[DFT (PBE)] B₂NP (space group R3m, No. 160): hole mass (harmonic mean over directions) = 0.303 m_e, shear modulus (Hill average) = 182.5 GPa, Young's modulus (Hill average) = 425.9 GPa, elastic constant C11 = 424.5 GPa, elastic constant C12 = 100.0 GPa
[r2SCAN meta-GGA] Nb₂Ta₂Sr₂Ba₃O₁₅ (space group P3m1, No. 156): hole mass (harmonic mean over directions) = 1.534 m_e
[DFT (PBEsol)] cesium platinum sulfide Cs₂Pt₃S₄ (space group Fmmm, No. 69): hole mass (harmonic mean over directions) = 1.229 m_e
[DFT (PBEsol)] Al5InGa2P2As6 (space group Pm): hole mass (harmonic mean over directions) = 0.302 m_e, energy of mixing from In3GaPAs3 and Al3GaPAs3 in the Pm structure = 3.345 meV/atom